clean TiN(100), surface Ti atom (bonded to 5 N, and to F of the adsorbate; 0.1 Å below the adsorbate-free surface's top heavy atom; one of 4 alike) beside intact adsorbed HfF4, 0.86 nm⁻² coverage by r2SCAN+rVV10 -> shortest Ti–N bond length 2.01 angstrom, distance from Ti to its farthest bonded N neighbor 2.25 angstrom, d(Ti–F_ads) 2.22 angstrom